First-principles data

Compound & Symmetry & Theory & Atomic volume [Å³/atom] \\
\hline
HfTiGeSi$_{3}$ & C2, #5 & r2SCAN & 15.5 \\